Computed values

compound, space group, case, theory, remark, result
reaction Ir(hfac)(CO)2 + HI → IrI(CO)2 + Hhfac in the gas phase, -, "Hhfac: hexafluoroacetylacetone (enol), hfac: hexafluoroacetylacetonate", ωB97M-V//ωB97X-D3(BJ), this method missed its lab check on activation energies; a far lower saddle may exist, "ΔHTS (298 K, singlet, step 2 of 2, vs. separated reactants) 20.7 kJ/mol"
amorphous GeSe2, -, one N2 molecule, transition-state theory on PBE0-D3(BJ) on r2SCAN+rVV10 geometries, "not checked against measurements; a learned potential made the glass; uncertain by an order of magnitude or more; a real film may be far more permeable; in some cells the top is approximate, as no saddle converged", "dilute-gas permeability at 25 °C (log10 of the value in mol/(m s Pa), median of 5 cells) -24.9; dilute-gas permeability at 200 °C (log10 of the value in mol/(m s Pa), median of 5 cells) -21.1; dilute-gas permeability at 400 °C (log10 of the value in mol/(m s Pa), median of 5 cells) -19.1"
zincblende gallium arsenide, "F-43m, cubic", "Ir_Ga defect, net spin 2 μB at charge 0 and 3 μB at charge -1", DFT-HSE06, the spin is unsure; such values missed their lab check, photoluminescence linewidth at 0 K for recombination of a conduction-band electron with the defect in charge state 0 0.11 eV; photoluminescence linewidth at 0 K for recombination of a valence-band hole with the defect in charge state -1 0.11 eV
the reaction Ni(CH2CHCH2)* + O* → Ni* + CH2CHCH2O* on Ni(111), -, -, harmonic transition-state theory on rev-vdW-DF2, "this method missed its lab check on barriers; only an estimate, as no saddle converged", "log₁₀(k1/s⁻¹), forward step, per site with θ = 1 for each adsorbed reactant, T = 200 °C -3.5; log₁₀(k1/s⁻¹), forward step, per site with θ = 1 for each adsorbed reactant, T = 300 °C -0.8; log₁₀(k1/s⁻¹), forward step, per site with θ = 1 for each adsorbed reactant, T = 400 °C 1.1; log10 kb (s⁻¹ per site, unit coverages) at 300 °C 7.4"
hexagonal Ti2AlN (titanium aluminum nitride), "P6_3/mmc, hexagonal", vanadium interstitial migration, optB86b-vdW on r2SCAN geometries, not checked against measurements, "migration barrier within the (001) plane 0.39 eV; upper bound on the 3D migration barrier 5.24 eV; solution energy at the highest saddle point, relative to bulk V 3.56 eV"
tetragonal intermetallic Ru2Al3, "I4/mmm, tetragonal", "vanadium diffusion by exchange with a vacancy, on Ru's site, paired with a vacancy of Ru", RPBE on r2SCAN geometries, not checked against measurements; an upper bound; activation energies built on it missed their lab check, "migration barrier within the (001) plane 2.98 eV; upper bound on the 3D migration barrier 6.10 eV; highest transition-state energy among the impurity hops, referenced to the ground-state impurity–vacancy complex 2.59 eV"
w-aluminum nitride, -, "Zn_Al-Be_Al associate, charge -1, spin 1/2, about Cs symmetry, nucleus: N with 1 Be at 1.81 Å, 2 Al at 1.90 Å and 1 Zn at 2.24 Å, with the most spin", DD-PBE0 on HSE06 geometries, -, ¹⁴N Fermi contact hyperfine constant 16.8 MHz; ¹⁴N anisotropic hyperfine constant b (A∥ = a + 2b) 30.7 MHz; CQ(¹⁴N) 5.75 MHz; net spin within the atom's Voronoi cell 0.651 electrons
theta-alumina, -, "Va_O defect, on the O site with 3 Al neighbours at a mean 1.83 Å, net spin 1 μB at charge +1 and 0 μB at charge 0, in a metastable form at charge 0", HISS, one charge is never the lowest (negative U); such values missed their lab check, photoluminescence linewidth at 0 K for recombination of a conduction-band electron with the defect in charge state +1 0.71 eV; photoluminescence linewidth at 0 K for recombination of a valence-band hole with the defect in charge state 0 0.77 eV
wurtzite gallium nitride, "P6_3mc, hexagonal", "Mn_Ga-Mg_Ga associate, charge -1, spin 2, about Cs symmetry, nucleus: Mg with 4 N at 2.03 to 2.09 Å, part of the defect, 3.13 Å from the atom with the most spin", PBEsol on HSE06 geometries, the isotropic part lacks core polarization, ²⁵Mg isotropic hyperfine coupling constant -0.47 MHz; axial component b of the ²⁵Mg hyperfine tensor (A∥ = A_iso + 2b) -0.14 MHz
oxygen interstitial near the heterointerface of an amorphous SiO2 film on amorphous InGaZnO4, -, "3.7 Å into the amorphous InGaZnO4 from interface 1, bonded to 1 O at charge +2, bonded to 2 Ga + 1 In at charge -2, Fermi level at the VBM of amorphous InGaZnO4, against O2 molecules", DFT-r2SCAN, one site in one model; the defect moves or rebonds away from this site; not checked against measurements, "formation energy, charge state 0 1.13 eV"
reaction in which H2O2 in water oxidizes the gallium–arsenic bond of the GaAs model cluster Ga(OH)2(H2O)-AsH2, -, "3 further explicit waters, etchant at 1 mol/L, multistep oxidation", ωB97M-V/C-PCM//B3LYP-D4, "this method missed its lab check; the change with temperature is unreliable; B3LYP-D4 and ωB97M-V disagree, so the saddle may be misplaced; probably too high, as this functional overestimates saddles with a long O-O bond; the metal has fewer neighbors than in many solids, so may react far more easily than its film; the metal may hold too few waters; ωB97M-V's barriers on metals are below measured ones", log10 of the per-bond transition state theory rate in s⁻¹ at 80 °C in 1 M etchant -6.7
"fluorinated wurtzite ZnO(10-10), with 11.9 F per nm²", -, "F atom (bonded to 2 Zn of the surface) of reacted MoF6 (split into F5MoO (with O from the slab, on Zn) and F (on Zn)), coverage 0.75 per nm²", HSE06 ΔSCF on r2SCAN+rVV10 geometries, "its lab check passed, but had no case like this; the surface is metastable, as it has a lower form; other products may be lower", "F 1s core ionization energy (relative to the vacuum level of the surface with no adsorbate, calibrated using one experimental peak) 691.95 eV"
"SiH3Cl* dissociation to SiH3* + Cl* on the Ni/Si termination of NiSi(111), Cl-precovered at 6.9 nm⁻²", -, 1.16 nm² cell, rev-vdW-DF2, "the surface itself rearranges; the layer rearranges into a higher form than its reference, and a lower one may exist; DFT didn't follow the whole path", "silicon-chlorine distance in the activated complex (bond being broken) 2.51 Å; ν_imag of the transition state (magnitude, slab frozen) 125 cm⁻¹; transition-state net Bader charge of the adsorbate -0.17 e; ZPE correction to the forward barrier -0.01 eV"
otherwise H-covered Si(001)-2×1, -, "gain peak (mostly the scissor of BH2 bonded to two Si) in the infrared difference spectrum (after less before, reacting groups only, field normal to the surface, 20 cm-1 line width) of the step BH3(g) → BH2* + H* (at neighbouring atoms of two dimers in one row (bare Si and bare Si)), 2.4 nm² cell", r2SCAN+rVV10, the product may have lower forms, wave number (harmonic) 1095 cm⁻¹
rhombohedral lanthanum aluminate, "R-3c, rhombohedral", "Ti_Al defect, net spin 0 μB at charge +1 and 1 μB at charge 0", DFT-HSE06, -, configuration-coordinate difference ΔQ between the q = +1 and q = 0 equilibrium geometries 1.90 amu^½ Å; largest atomic displacement between the +1 and 0 charge states 0.10 Å
"aqueous conversion of [AsO(C2H3O2)2(OH)2]⁻ (trigonal bipyramidal, singlet, ligand bound by 2 carboxyl O) to [As(C2H3O2)2(OH)4]⁻ (octahedral, singlet, ligand bound by 2 carboxyl O)", -, "balanced by liquid water; ligand, in any protonation state: acetate", r2SCAN-D4/SMD//B3LYP-D4 with no outer waters, not checked against measurements, standard ΔG at 25 °C 0.6 kJ/mol
an O vacancy near the interface of amorphous HfO2 on amorphous SiO2 (model 2), -, "5.3 Å into the amorphous SiO2 from interface 1, total charge 0, reaction: Si-Si + HF → Si-F + H-Si", RPBE, one path at one site in one model; not checked against measurements, barrier for the forward reaction 1.20 eV; backward barrier 2.88 eV; reaction energy -1.68 eV
cubic molybdenum (Mo), "Im-3m, cubic", "Ru randomly substituted for Mo, 12.0 per 100 lattice sites, atoms at rest, averaged over directions", PBEsol + Kubo-Greenwood, -, ρ0 24.9 μΩ cm; residual resistivity per unit defect concentration 2.1 μΩ cm per % of sites
clean (111) surface of rhodium, -, "band of the antisymmetric deformation of CH3 bonded to Al and Rh (one mode per cell) at the reacting site after the step AlMe3 → AlMe2* + Me*, 1.0 nm² cell", r2SCAN+rVV10, such values missed their lab check in r2SCAN+rVV10; the product may have lower forms, wave number (harmonic) 1397 cm⁻¹; vibrational wavenumber in the harmonic approximation with hydrogen exchanged for deuterium 1018 cm⁻¹
o-Hf0.5Zr0.5O2 layer with a TiN(111) electrode on each side, -, added O atom (bonded to 4 Ti at 1.90 to 2.01 Å; 2.6 Å into the electrode from the electrode's outer plane that the polarization points towards) at interstitial O (2.6 Å into the electrode from the electrode's outer plane that the polarization points towards) in a stack, r2SCAN ΔSCF, atoms' shifts narrowly missed their lab check; one small model of the interface; a lower structure may be missing; the stack's own moments are left out; the shift's zero is unsure by a few tenths of an eV; includes this model's interface dipole, "O 1s binding-energy shift relative to the defect-free orthorhombic Hf0.5Zr0.5O2 mean line, 3–5.5 Å from the metal interface -1.25 eV"
orthorhombic zirconium disilicide (ZrSi2), "Cmcm, orthorhombic", "brittle cleavage parallel to the (100) crystallographic plane, C49 structure, axes c < a < b, a cut that shares one atomic plane's atoms between the two sides, with 1 Zr and 1 Si per cell outermost on one side and 1 Zr and 3 Si per cell on the other", RPBE on rescaled r2SCAN geometries, "not checked against measurements; this cut was chosen for its relaxed work, and a flat one may break fewer bonds", "rigid W_sep (both faces together, unrelaxed) 3.74 J/m²; critical stress σc for rigid cleavage, estimated at the r²SCAN peak-stress opening 23.3 GPa"
wurtzite GaN co-doped with Zn (16.7% of cation sites) and Hf (16.7% of cation sites), -, "(0001) film at +2% biaxial strain, one quasi-random Ga32Zn8Hf8N48 cell", DFT-PBEsol, the same calculation in HSE06 missed its lab check, calculated band gap Eg (counting any defect levels) 1.24 eV
the reaction CO* → C* + O* on Al/Co-terminated CoAl(110) precovered with 6.6 CO per nm², -, 0.91 nm² cell, optB88-vdW//rev-vdW-DF2, "not checked against measurements; the layer rearranges into a higher form than its reference, and a lower one may exist", ΔrE for separately adsorbed species -0.14 eV
wurtzite AlN with Mg on 8.33% of the cation sites and Si on 8.33% of the cation sites, -, "(0001) film at -3% biaxial strain, one quasi-random Al40Mg4Si4N48 cell, uniform polarization reversal through the layered hexagonal structure", DFT-PBEsol, the same calculation in r2SCAN+rVV10 missed its lab check; real films switch at far lower fields, intrinsic Ec from the steepest slope of the path (forward) 49.5 MV/cm; intrinsic Ec from the steepest slope of the path (backward) 48.3 MV/cm
beta-silicon nitride, -, "Si_N-Mg_Si associate, on the N site with 3 Si neighbours at a mean 1.74 Å, net spin 0 μB at charge +3 and 1 μB at charge +2", DFT-HSE06, it has rearranged away from the named sites; such energies were too low in their lab check, "vertical photoluminescence energy for electron capture at charge +3 2.24 eV; vertical defect-to-conduction-band transition energy, initial charge +2 4.32 eV; vertical luminescence energy for valence-band hole capture, initial defect charge +2 1.45 eV; vertical optical transition energy for hole ionization at q = +3 3.53 eV"
orthorhombic yttrium fluoride, "Pnma, orthorhombic", Ni_Y defect, DFT-HSE06, this charge state isn't settled, "r_min(Ni–F), charge state q = +3 1.73 Å; off-center distance of the Ni dopant, charge state +3 0.68 Å; r_min(Ni–F), charge state q = +2 1.75 Å; off-center distance of the Ni dopant, charge state +2 0.66 Å; r_min(Ni–F), charge state q = +1 1.80 Å; off-center distance of the Ni dopant, charge state +1 0.64 Å"
polar orthorhombic (Pca21) HfO2 with Sc on 6.25% of the cation sites and compensating vacancies on 1.56% of the O sites, -, "clamped to the polar phase's (111) plane at -3% biaxial strain, in its own lowest orientation, one quasi-random Hf30Sc2O63 cell", r2SCAN+rVV10, -, average volume per cation 32.01 Å^3; half the trace of the in-plane stress tensor (tensile positive) -13.4 GPa
BP (space group F-43m) doped with Si to 2.7×10²¹ cm⁻³ (6.25% substitution of B), -, "periodic array of neutral dopants, at the undoped r2SCAN lattice, no spin-orbit coupling", HSE06 on r2SCAN geometries, this method missed its lab check, electron optical mass 0.429 m_e; bare plasma frequency ωp 2.93 eV
clean (0001) surface of cobalt, -, "surface Co atom (bonded to 9 Co, and to Si of the adsorbate; level with the adsorbate-free surface's top heavy atom) beside reacted SiMe3(NHSiMe3) (split into C5H16NSi2 (on Co) and CH3 (on Co)), coverage 0.68 per nm²", r2SCAN+rVV10, other products may be lower, shortest Co–Co bond 2.39 Å; d_max(Co–Co) 2.50 Å; Co–Si bond length to the adsorbate 2.31 Å
monoclinic HfO2, P21/c, "Ti on Hf's site next to Zr on Hf's site, charge -1, spin 1/2, about C1 symmetry, nucleus: Ti with 7 O at 2.03 to 2.32 Å, part of the defect and with the most spin", DD-PBE0 on HSE06 geometries, -, net spin within the atom's Voronoi cell 0.899 electrons
single H₂O (molecular or dissociated into 2 OH) in a-GaZnO (Ga:Zn = 1:1), -, "at a site beside a void where it rests at charge 0 as two hydroxyls, with O bonded to Ga at 1.92 Å, Zn at 2.12 Å, and O bonded to Zn at 2.07 Å, Zn at 2.13 Å, Zn at 2.20 Å", HSE06 (relaxed in HSE06), "a learned potential made the glass; not checked against measurements, and a related check on crystals missed; one site in one model; includes a lasting rearrangement of the glass", energy of the hydroxyl pair with respect to the undissociated molecule -0.74 eV
reaction IrCp(CO)2* → Ir(CO)2* + (Cp)* on Ir(100), -, -, harmonic transition-state theory on optB88-vdW//rev-vdW-DF2, "the same calculation in rev-vdW-DF2 missed its lab check on barriers; an adsorbate's ring lies on the surface, and has nearly left its metal; it probably has a faster way to split", log10 kf(200 °C) in s⁻¹ 6.4; log10 kf(300 °C) in s⁻¹ 7.6; log10 kf(400 °C) in s⁻¹ 8.5